DFT results

As substituting for Si at the coincidence interface of Pnma NiSi(010) with two sheets of graphene (one solute atom per 1.13 nm², matched at 4:21 surface cells, rotated by 12.6°, graphene strained by 2.4% and 1%) was studied in r²SCAN+rVV10 (remark: not checked against measurements; an idealized interface, with no sites tried inside the graphene), where its fracture-surface segregation energy of a substitutional solute relative to bulk NiSi, solute on the NiSi side (negative if bound) equals -1.32 eV.